Calculated properties

rev-vdW-DF2//r2SCAN+rVV10 gives H2 adsorbed on methyl-terminated amorphous SiO₂ (model SiOCH, 2.8 Si-CH₃ nm⁻² and 1.4 OH nm⁻²) with MoCl₅ chemisorbed via O-H* + MoCl₅ → O-MoCl₄* + HCl (1.45 nm² cell) (remark: not checked against measurements; one patch of a glass that a learned potential made; the reference surface relaxed to a lower form; the slab may have a lower form) an energy change on adsorption of the intact molecule (negative if bound) of -0.03 eV.